bare (0001) face of ruthenium, bis(cyclopentadienyl)dimethylhafnium adsorbed on a full inhibitor layer of acetylacetone (enol) (bound by Hacac → C5H7O2* + ½ H2; 2.5 per nm²), less one molecule per cell,, lateral cell area: 1.57 nm² | r2SCAN+rVV10 | shortest distance from the molecule's C to the surface's Ru 2.21 Å | height of the precursor's Hf above the undisturbed layer's top heavy atom 1.7 Å | net Bader charge of the adsorbed molecule 0.23 e